First-principles data

amorphous In-Ga-Zn oxide (In:Ga:Zn = 1:1:2), Zn atom (bonded to 4 O; to 3 O without the defect; 3.86 Å from the defect) at an O vacancy holding two H (charge 0; as two H on metals; the missing O was bonded to 1 In, 1 Ga and 2 Zn; nearest metals In at 1.9 Å, Zn at 2.4 Å, Zn at 2.4 Å, Ga at 2.7 Å and Zn at 3.4 Å) by DFT-r2SCAN (remark: not checked against measurements; a learned potential made the glass; includes a lasting rearrangement of the glass; with the core hole its sign may differ) -> initial-state Zn 1s binding-energy shift (relative to its element's mean in the defect-free film) 0.29 eV, initial-state Zn 1s binding-energy shift (relative to the same atom without the defect) -0.44 eV
non-crystalline In-Zn oxide of metal composition In:Zn = 1:5, Zn atom (bonded to 3 O and 1 H; to 4 O without the defect; 1.72 Å from the defect) at an O vacancy holding one H (charge +1; as H on metal; the missing O was bonded to 4 Zn; nearest metals Zn at 1.9 Å, Zn at 2.0 Å, Zn at 2.0 Å, Zn at 2.8 Å and Zn at 3.1 Å) by DFT-r2SCAN (remark: not checked against measurements; a learned potential made the glass; without the cell's charged background, about 0.2 eV higher per unit of positive charge; with the core hole its sign may differ) -> initial-state Zn 1s binding-energy shift (relative to its element's mean in the defect-free film) 0.74 eV, initial-state Zn 1s binding-energy shift (relative to the same atom without the defect) 0.49 eV